First-principles data

Calculations on FeB-type TiSi (space group Pnma) with DFT (PBE) yield a ΔE<sub>f</sub> of -0.77 eV per atom. In experiments on it, the formation enthalpy is -39.2 kcal/mol (298 K). Calculations on Sb substituting for Si (site 1 of 2) in ScSi2TaO8 (space group I-4m2) (1 in 6) with r2SCAN meta-GGA (remark: doubtful: the moment doesn't fit the electron count, so bands are partly filled on this k-mesh) yield a net magnetic moment of the simulation cell (spin only) of 0.777 Bohr magnetons and a maximum site-projected spin moment of 0.177 Bohr magnetons. Calculations on a neutral Al-on-Ga antisite (AlGa) in GaAlNP (space group #156) (relative to the pure elements, supercell of 36 atoms) with DFT (PBEsol) (remark: doubtful: it includes the strain energy of another functional's geometry) yield a formation enthalpy of -1.14 eV. With PET-OMat-S (machine-learned potential), we obtain for the (11-20) face of CoNiAs<sub>2</sub> (space group #164) (3.6 Å thick film) a surface energy per unit area of 0.53 J m⁻².